Simulation summary

a-InZnO (In:Zn = 5:1), In atom (bonded to 6 O; 3.18 Å from the defect) at an O vacancy (charge 0; the missing O was bonded to 3 In; nearest metals In at 2.3 Å, In at 2.3 Å, In at 2.4 Å, In at 2.8 Å and In at 3.2 Å)
functional: DFT (r2SCAN)
remark: such values missed their lab check, which had only other elements; a learned potential made the glass
¹¹⁵In nuclear quadrupole coupling constant (C_Q): 171 MHz
asymmetry parameter of the nuclear quadrupole interaction: 0.84

a-InGaO (In:Ga = 2:1), In atom (bonded to 6 O; 3.51 Å from the defect) at an O vacancy holding one H (charge +1; as H on metal; the missing O was bonded to 4 In; nearest metals In at 2.0 Å, In at 2.2 Å, In at 2.3 Å, In at 2.6 Å and In at 3.6 Å)
functional: LAK on r²SCAN geometries
remark: such values missed their lab check, which had only other elements; a learned potential made the glass
¹¹⁵In nuclear quadrupole coupling constant (C_Q): -126 MHz

a-InZnO (In:Zn = 2:1), In atom (bonded to 5 O at 2.07 to 2.28 Å), defect-free quenched configuration #6
functional: HSE06 on r²SCAN geometries
remark: such values missed their lab check, which had only other elements; a learned potential made the glass
¹¹⁵In nuclear quadrupole coupling constant (C_Q): -240 MHz

amorphous In-Ga-Zn oxide (In:Ga:Zn = 2:3:1), In atom (bonded to 5 O and 1 H; to 7 O without the defect; 2.06 Å from the defect) at an O vacancy with one H 2.9 Å away (charge -1; as H on metal; the missing O was bonded to 2 In and 2 Ga; the metals nearest to the vacant site are Zn at 0.9 Å, In at 2.2 Å, In at 2.4 Å, Ga at 2.6 Å and Zn at 3.4 Å)
functional: DFT (r2SCAN)
remark: such values missed their lab check, which had only other elements; a learned potential made the glass; metals trap two of the electrons, and in HSE06 such forms are almost never as stable as charge +1
¹¹⁵In nuclear quadrupole coupling constant (C_Q): 146 MHz
asymmetry parameter of the nuclear quadrupole interaction: 0.81

a-InGaO (In:Ga = 1:1), In atom (bonded to 6 O at 2.08 to 2.38 Å), defect-free quenched configuration #8
functional: DFT (r2SCAN)
remark: such values missed their lab check, which had only other elements; a learned potential made the glass
¹¹⁵In nuclear quadrupole coupling constant (C_Q): 283 MHz
asymmetry parameter of the nuclear quadrupole interaction: 0.43

amorphous In2O3, In atom (bonded to 4 O at 2.02 to 2.13 Å), defect-free quenched configuration #6
functional: DFT (r2SCAN)
remark: such values missed their lab check, which had only other elements; a learned potential made the glass
¹¹⁵In nuclear quadrupole coupling constant (C_Q): 176 MHz
asymmetry parameter of the nuclear quadrupole interaction: 0.55

a-In–Ga–Zn–O with cation ratio In:Ga:Zn = 4:1:1, In atom (bonded to 5 O; 2.14 Å from the defect) at an O vacancy with one H 3.5 Å away (charge -1; as H on metal; the missing O was bonded to 2 In and 1 Ga; the metals nearest to the vacant site are In at 1.7 Å, In at 1.8 Å, In at 2.1 Å, In at 3.0 Å and In at 3.6 Å)
functional: HSE06 on r²SCAN geometries
remark: such values missed their lab check, which had only other elements; a learned potential made the glass; it may ionize in a larger cell; metals trap two of the electrons, and in HSE06 such forms are almost never as stable as charge +1
¹¹⁵In nuclear quadrupole coupling constant (C_Q): -209 MHz

a-In–Ga–Zn–O with cation ratio In:Ga:Zn = 2:1:3, In atom (with a share of the trapped electrons; neighbours O at 2.20, 2.28 and 2.45 Å; H at 2.43 Å; nearest metal Zn at 3.08 Å; 1.79 Å from the defect) at an O vacancy holding one H (charge -1; as H on metal; the missing O was bonded to 2 In, 1 Ga and 1 Zn; nearest metals In at 1.8 Å, In at 2.2 Å, Ga at 2.4 Å, Zn at 2.8 Å and Zn at 3.4 Å)
functional: DFT (r2SCAN)
remark: such values missed their lab check, which had only other elements; a learned potential made the glass; it may ionize in a larger cell; metals trap two of the electrons, and in HSE06 such forms are almost never as stable as charge +1; includes a lasting rearrangement of the glass
¹¹⁵In nuclear quadrupole coupling constant (C_Q): -288 MHz
asymmetry parameter of the nuclear quadrupole interaction: 0.73

a-In–Ga–Zn–O with cation ratio In:Ga:Zn = 5:1:6, In atom (bonded to 6 O at 2.11 to 2.30 Å), defect-free quenched configuration #6
functional: HSE06 on r²SCAN geometries
remark: such values missed their lab check, which had only other elements; a learned potential made the glass
¹¹⁵In nuclear quadrupole coupling constant (C_Q): -210 MHz

a-In–Ga–Zn–O with cation ratio In:Ga:Zn = 2:1:1, In atom (bonded to 6 O; 3.85 Å from the defect) at an O vacancy holding two H (charge 0; as two H on metals; the missing O was bonded to 1 In, 2 Ga and 1 Zn; nearest metals Ga at 1.7 Å, Zn at 1.8 Å, In at 2.2 Å, Ga at 3.1 Å and In at 3.7 Å)
functional: LAK on r²SCAN geometries
remark: such values missed their lab check, which had only other elements; a learned potential made the glass
¹¹⁵In nuclear quadrupole coupling constant (C_Q): 104 MHz

a-In–Ga–Zn–O with cation ratio In:Ga:Zn = 3:1:1, In atom (neighbours O at 2.07, 2.14, 2.15, 2.19 and 2.34 Å; nearest metal In at 3.29 Å; 2.66 Å from the defect) at an O vacancy (charge +2; the missing O was bonded to 4 In; nearest metals In at 2.2 Å, In at 2.6 Å, In at 2.7 Å, In at 3.1 Å and In at 3.6 Å)
functional: DFT (r2SCAN)
remark: such values missed their lab check, which had only other elements; a learned potential made the glass
¹¹⁵In nuclear quadrupole coupling constant (C_Q): 142 MHz
asymmetry parameter of the nuclear quadrupole interaction: 0.40

a-In–Ga–Zn–O with cation ratio In:Ga:Zn = 10:1:1, In atom (bonded to 5 O at 2.08 to 2.37 Å), defect-free quenched configuration #7
functional: HSE06 on r²SCAN geometries
remark: such values missed their lab check, which had only other elements; a learned potential made the glass
¹¹⁵In nuclear quadrupole coupling constant (C_Q): 231 MHz

a-In–Ga–Zn–O with cation ratio In:Ga:Zn = 3:2:1, In atom (bonded to 6 O at 2.11 to 2.23 Å), defect-free quenched configuration #5
functional: DFT (r2SCAN)
remark: such values missed their lab check, which had only other elements; a learned potential made the glass; the sign means little, as η is near 1
¹¹⁵In nuclear quadrupole coupling constant (C_Q): -56 MHz
asymmetry parameter of the nuclear quadrupole interaction: 0.99

amorphous InGaZnO4 of low density (4.75 g/cm³), In atom (bonded to 5 O; 3.71 Å from the defect) at two interstitial H from a split H2 (charge 0; as one H on metal and a hydroxyl; the metals nearest to either H are Zn at 1.6 Å, Ga at 2.5 Å, Zn at 2.5 Å, Ga at 3.2 Å and In at 3.7 Å)
functional: DFT (r2SCAN)
remark: such values missed their lab check, which had only other elements; a learned potential made the glass
¹¹⁵In nuclear quadrupole coupling constant (C_Q): 209 MHz
asymmetry parameter of the nuclear quadrupole interaction: 0.59

a-InGaO (In:Ga = 1:2), In atom (bonded to 5 O at 2.10 to 2.21 Å), defect-free quenched configuration #8
functional: DFT (r2SCAN)
remark: such values missed their lab check, which had only other elements; a learned potential made the glass
¹¹⁵In nuclear quadrupole coupling constant (C_Q): -191 MHz
asymmetry parameter of the nuclear quadrupole interaction: 0.82